DFT results

## substitutional N on an O site near the amorphous HfO<sub>2</sub>/amorphous InGa<sub>3</sub>Zn<sub>2</sub>O<sub>8</sub> interface, d = 2.3 Å from interface 1 into a-InGa<sub>3</sub>Zn<sub>2</sub>O<sub>8</sub>, first shell 2 Ga / 1 In
HSE06 results
remark: one site in one model; the glass itself may hold the carrier; includes a wider rearrangement of the stack; not converged with the cell's size; this method missed its lab check; includes rebonding
vertical CTL (0 → -1) referenced to the VBM of a-InGa<sub>3</sub>Zn<sub>2</sub>O<sub>8</sub>: 3.88 eV
energy gained by relaxing the defect in charge state -1 from the geometry of charge state 0: 1.36 eV
vertical CTL (-1 → 0) referenced to the VBM of a-InGa<sub>3</sub>Zn<sub>2</sub>O<sub>8</sub>: 0.69 eV
energy gained by relaxing the defect in charge state 0 from the geometry of charge state -1: 1.84 eV
configuration-coordinate difference ΔQ between the 0 and -1 charge states: 18.4 amu^½ Å